Computed values

crystal	space group	system	method	remark	result	measured
monoclinic C10H4Br2N4S4	P2_1/c	at 4 GPa	rVV10	doubtful	hole effective mass (harmonic mean over directions) 1.048 mₑ	-
orthorhombic HfO3	Cmcm	(010) biaxial strain, ε = +1%	optB88-vdW	doubtful	hole effective mass (harmonic mean over directions) 3.106 mₑ	-
Cu2CdSiS2Te2	C2	-	MS-PBEl	-	hole effective mass (harmonic mean over directions) 0.273 mₑ	-
orthorhombic GaMnSi	Pnma	-	r2SCAN+rVV10	doubtful	hole effective mass (harmonic mean over directions) 1.173 mₑ	-
rhombohedral Te	R-3	at 1.5 GPa	r2SCAN+D3(BJ)	-	hole effective mass (harmonic mean over directions) 0.139 mₑ	Te (P3121) at ambient pressure: hole mass = 0.19 m_e (density-of-states)
triclinic C16H11IO	P1	-	DFT (LDA)	-	hole effective mass (harmonic mean over directions) 2.491 mₑ	-
CdSiP2 chalcopyrite	-	-	DFT (LDA)	-	hole effective mass (harmonic mean over directions) 0.257 mₑ	hole mass = 0.7 m_e (chalcopyrite)
AgScS2	P3m1	-	WC	-	hole effective mass (harmonic mean over directions) 0.434 mₑ	-
montroydite (HgO)	Pnma	-2.4% biaxial strain in the (010) plane	rev-vdW-DF2	doubtful	hole effective mass (harmonic mean over directions) 1.167 mₑ	-
trigonal TaSrAsO6	P312	-	DFT-r2SCAN	doubtful	hole effective mass (harmonic mean over directions) 6.113 mₑ	-
tetragonal ordered TiSi0.5Ge0.5O4	I-4m2	-	DFT (LDA)	-	hole effective mass (harmonic mean over directions) 1.824 mₑ	-
trigonal ordered Mg0.125Cd0.5Zn0.375S	P3m1	+0.8% [0001] uniaxial strain	DFT-r2SCAN	-	hole effective mass (harmonic mean over directions) 0.563 mₑ; energy relative to the unstrained structure 0.388 meV/atom; longitudinal stress in uniaxial tension (+) or compression (−) 0.741 GPa	-
2H-GaCuO2	P6_3/mmc	+1% [0001] uniaxial strain	DFT-PBEsol	doubtful	hole effective mass (harmonic mean over directions) 4.147 mₑ	-
wurtzite-derived Zn2PN3	-	+2.4% strain along [100], no Poisson relaxation	DFT-PBEsol	-	hole effective mass (harmonic mean over directions) 0.846 mₑ; energy relative to the unstrained structure 5.914 meV/atom; longitudinal stress in uniaxial tension (+) or compression (−) 7.658 GPa	-
RbAu2PSe4	I222	+2.25% biaxial strain in the (001) plane	DFT-PBEsol	-	hole effective mass (harmonic mean over directions) 0.524 mₑ; energy relative to the unstrained structure 4.161 meV/atom; average in-plane stress (tensile positive) 1.046 GPa	-
trigonal PtNiBa2O6	P3m1	-	DFT-r2SCAN	doubtful	hole effective mass (harmonic mean over directions) 2.539 mₑ	-